(0001) surface of β-Si₃N₄ bearing 6.0 NH₂ and 6.0 NH per square nanometer, band of the antisymmetric N-H stretch of weakly hydrogen-bonded NH2 bonded to Hf and Si (one mode per cell) at the reacting site after the step N-H* + HfCl4 → N-HfCl3* + HCl, in-plane cell area of 1.5 nm² by DFT (PBEsol) (remark: the product may have lower forms) -> mean length of the stretching bonds 1.025 Å
reaction Co(iPr-amd)2(g) + 2 SiH4(g) → CoSi2(s) + 2 HiPr-amd(g) + 3 H2(g), HiPr-amd: N,N'-diisopropylacetamidine, iPr-amd: N,N'-diisopropylacetamidinate by ωB97M-V with measured sublimation enthalpies and rev-vdW-DF2's formation energy of the solid (remark: this method missed its lab check) -> reaction enthalpy at 298 K -2.95 eV
S diffusion along the Σ13 (320)[001] symmetric tilt grain boundary in fcc Cu by RPBE (remark: the same calculation in r2SCAN missed its lab check) -> activation energy including any defect formation (along [001]) 0.70 eV, activation energy including any defect formation (along [2-30]) 1.21 eV
β-Ga₂O₃ (C2/m) with 4.17% V occupancy of the Ga sublattice (N_V = 1.6×10²¹ cm⁻³), neutral dopant in a periodic supercell, site coordinated by 6 O, undoped r2SCAN lattice parameters, Cs site symmetry, without SOC by LAK on r2SCAN geometries (remark: not checked against measurements) -> mean energy of the lowest majority-spin V d level in the conduction band (above the valence band edge) 3.62 eV, bottom of the lowest majority-spin V d level in the conduction band (above the valence band edge) 3.56 eV, top of the lowest majority-spin V d level in the conduction band (above the valence band edge) 3.65 eV, filling of the lowest majority-spin V d level in the conduction band 0.0 %, share on V of the lowest majority-spin V d level in the conduction band 86 %
the aqueous cleavage of the Si-O bond of SiH2(GeH3)-OH (a cluster model of SiGe) by F⁻, 3 further explicit waters, etchant at 1 mol/L, associative path by DLPNO-CCSD(T)/CBS//B3LYP-D4 plus ωB97M-V/SMD solvation (remark: this method missed its lab check; no saddle was found, so a constrained structure stands in for it) -> Gibbs energy of the first transition state relative to the separated reactants (Si-F forms, 25 °C) 53.1 kJ/mol, Gibbs energy of the second transition state relative to the separated reactants (Si-O breaks and H transfer, 25 °C) 84.7 kJ/mol
alpha-Al2O3 [R-3c], C on O's site next to Zn on Al's site, in its lowest form at each charge by hybrid DFT (HSE06) (remark: the supercell may bias an open shell's anisotropy; not checked against measurements) -> slope of the formation energy with tensile biaxial strain in the (001) plane (charge -1, Fermi level at the valence band top) -336 meV/%, slope of the formation energy with tensile strain under uniaxial stress along [100] (charge -1, Fermi level at the valence band top, minimum over orientations) -159 meV/%, slope of the formation energy with tensile strain under uniaxial stress along [100] (charge -1, Fermi level at the valence band top, maximum over orientations) -87 meV/%
amorphous MgSiO3, one Ar atom, at one cell's bottleneck, in a ring of 3 Mg, 3 Si and 6 O atoms, centred 2.03 Å from the nearest atom of the undisturbed glass, closest contact Ar to O 2.60 Å, at the transition state by r2SCAN+rVV10 (remark: a learned potential made the glass; bonds of the glass change; one of the path's saddles is unconfirmed, so the barrier may be too low; a lower path may be missing) -> Bader charge of Ar -0.06 e, largest displacement of an atom of the glass 1.96 Å, strain energy of the glass 2.92 eV
Si-site Ni at the coincidence heterointerface of CoSi₂(111) (Si termination) with Si₃N₄(0001) (β phase), 1 solute per 0.49 nm², 4:1 surface unit cell match, twist angle 0°, Si₃N₄ strain -1.2% and -1.2% by RPBE (remark: the same calculation in r2SCAN missed its lab check; an idealized interface, with no sites tried inside the Si3N4; depends on the coverage, as the cell is narrow; the fracture surfaces are metastable) -> Rice-Wang change in the work of separation per solute atom (negative if embrittling) (solute on the CoSi2 fracture surface) -0.44 eV